[HSE06] wurtzite AlN (P6₃mc), N interstitial, charge -2, spin 1/2, about Cs symmetry, nucleus: Al with 5 N at 1.90 to 1.99 Å, 1.9 Å from the atom with the most spin, mean of 2 alike (remark: this charge is never the stable one; the isotropic part lacks core polarization): smallest-magnitude principal component of A(²⁷Al) = -31.0 MHz, principal ²⁷Al hyperfine coupling of second-largest magnitude = -36.3 MHz, largest-magnitude principal value of the ²⁷Al hyperfine tensor = -38.2 MHz
[HSE06] alpha-Al₂O₃, Al-site Cu, charge -1, spin 1/2, about C1 symmetry, nucleus: Al with 6 O at 1.84 to 1.98 Å, 3.54 Å from the atom with the most spin (remark: the isotropic part lacks core polarization): smallest-magnitude principal component of A(²⁷Al) = 1.72 MHz, principal ²⁷Al hyperfine coupling of second-largest magnitude = 2.07 MHz, largest-magnitude principal value of the ²⁷Al hyperfine tensor = 4.13 MHz